{"compound": "product complex of the gas-phase reaction Hf(CH3)2Cp2 + Si(OH)3(Si(OH)3) → Hf(Si(OH)3)(CH3)Cp2 + Si(OH)3(CH3)", "system": "singlet; second reactant: a molecular model of an oxygen vacancy, which is an Si-Si bond; surface modeled: silica", "method": "ωB97M-V//ωB97X-D3(BJ)", "remark": "not checked against measurements", "H_rel (298 K, separated reactants as zero) [kJ/mol]": -105.8}